Simulation summary

Formula	Space group	Case	Theory	Remark	E_vac − E_F [eV]
monoclinic CaIrO₄	P2₁/c, #14	(010) face, d_slab = 10.3 Å	r2SCAN	doubtful	5.20
In4SnTe5	I4/mmm	(001) surface, 15.5 Å film	r²SCAN+SOC	doubtful	4.48